DFT results

WO₂Cl [P4/mmm], under biaxial strain of -0.8% in the (001) plane | PET-OMat-S (machine-learned potential) | V/N 19 A^3/atom